Within DFT-LDA, tetragonal NiCu$_2$Al [I4/mmm, No. 139] (remark: doubtful: it includes the strain energy of another functional's geometry) is found to have a formation energy from the elements of -0.3 eV per atom.
Si substituting for Ni in NiTa2O6 [P42/mnm] (1 in 4) was studied in GGA-PBEsol, where its calculated width of the largest electronic gap close to E$_F$ equals 0.475 eV and its calculated electronic gap between occupied and empty levels equals 0.000 eV.
A neutral Fe-on-Ge antisite in Fe6CoGe [P4/mmm] (32-atom cell, from the pure elements) was studied in MACE-MPA-0 (machine-learned potential), where its E$_f$ equals 0.2 eV.
The (100) surface of W2Mo [I4/mmm] (11.0 Å film) was studied in HSE, where its work function φ equals 3.9 eV.
Within MACE-MPA-0 (machine-learned potential), tetragonal V$_5$MnFe$_4$ [P4/mmm, No. 123] is found to have an average volume per atom of 12 Å³/atom.
Within r²SCAN, a (100) slab of tetragonal CaPtSiGe$_2$ [I4mm, No. 107] (13.1 Å film) is found to have an average nearest-neighbour interatomic distance of 2.563 Å, a slab thickness between the outermost nuclei of 11.34 Å and a smallest interatomic separation of 2.324 Å.
Within r²SCAN, a (110) slab of monoclinic ScAgF$_4$ [P2$_1$/c, No. 14] (9.7 Å film) is found to have a calculated band gap of 2.8 eV.
Within WC, a (001) slab of monoclinic Mn$_2$Pd$_6$Ag [C2/m, No. 12] (7.8 Å film) (remark: not the ground state) is found to have a density of states within about 0.2 eV of the Fermi energy of 0.706 states/eV per atom, an electron spin polarization in an energy window around E$_F$ of -14.96 % and a largest single-site spin moment (m$_{max}$) of 4.050 μB.
rhombohedral Sc$_2$VAlO$_6$ [R3, No. 146] was studied in HSEsol, where its calculated electronic gap between occupied and empty levels equals 2.833 eV and its largest single-site spin moment (m$_{max}$) equals 1.602 μB.
Within DFT-LDA, Si at the N position (site 1 of 5) in orthorhombic Ga$_2$Al$_2$BN$_5$ [Imm2, No. 44] (10% Si) (remark: doubtful) is found to have a total spin moment m$_s$ of the cell of 0.216 μB and a largest single-site spin moment (m$_{max}$) of 0.105 μB.
A neutral As antisite on the In site in orthorhombic In$_2$Al$_2$P$_3$As [Fmm2, No. 42] (32-atom cell) was studied in DD-RSH-CAM, where its calculated width of the largest electronic gap close to E$_F$ equals 0.808 eV and its calculated electronic gap between occupied and empty levels equals 0.808 eV.
Within r²SCAN, Pd6ZnSi [I4/mmm] is found to have a density of states within about 0.2 eV of the Fermi energy of 0.425 states/eV per atom.
A neutral Ti-site vacancy in a sheet of Ti$_2$MnTe$_6$ (27-atom cell) was studied in GGA-PBEsol, where its work function φ equals 4.9 eV.
A (101) slab of tetragonal V$_2$Sn [I4/mmm, No. 139] (15.2 Å film) was studied in HSE12, where its work function φ equals 3.5 eV.
A neutral Cd vacancy in Cd3Sn3WO12 [R3] (38-atom cell, from the pure elements) was studied in HSE, where its E$_f$ equals 5.4 eV.
The (100) surface of SrTaIr [P4/nmm] (4.5 Å film) was studied in vdW-DF2 (remark: doubtful), where its density of states within about 0.2 eV of the Fermi energy equals 1.401 states/eV per atom.